| compound | case | functional | remark | result |
|---|---|---|---|---|
| thermal ALD, film: NiSi₂, starting surface: NiSi₂(111), Si-terminated, pulse sequence: Ni(CH₂CHCH₂)₂, SiCl₄, H₂ | doses: 10 Pa for 2 s then 100 Pa for 10 s then 100 Pa for 10 s, with 5 s purges | a mean-field microkinetic model on r²SCAN+rVV10//rev-vdW-DF2 (worse than guessing on published processes) | this model missed its lab check; growth from the precursor alone may be false; the model has no sink for the precursor's carbon, so any that stays limits growth; saturation is unsure, as dense layers rebuild the surface; unlimited, CVD-like growth from an endless supply of gas, off the film's composition, with solid C favoured | net growth per cycle (GPC) of Ni at 300 °C 6.0 atoms/nm²; net growth per cycle (GPC) of Si at 300 °C 0.0082 atoms/nm²; net growth per cycle (GPC) of Ni at 400 °C 250 atoms/nm²; net growth per cycle (GPC) of Si at 400 °C 0.061 atoms/nm² |
| thermally activated (plasma-free) ALD of NiSi on NiSi(111) exposing both Ni and Si, half-cycles in the order Ni(CH₂CHCH₂)₂, SiH₂Cl₂ | doses: 10 Pa for 2 s then 100 Pa for 10 s, with 5 s purges | a mean-field microkinetic model on RPBE//rev-vdW-DF2 (worse than guessing on published processes) | this model missed its lab check; growth from the precursor alone may be false; the model has no sink for the precursor's carbon, so any that stays limits growth; no growth of NiSi, with solid C favoured; that may be false, as this functional puts deposition too far uphill | net growth per cycle (GPC) of Ni at 100 °C 0.00 atoms/nm²; net growth per cycle (GPC) of Si at 100 °C 0.00 atoms/nm²; net growth per cycle (GPC) of Ni at 200 °C 0.00 atoms/nm²; net growth per cycle (GPC) of Si at 200 °C 0.00 atoms/nm² |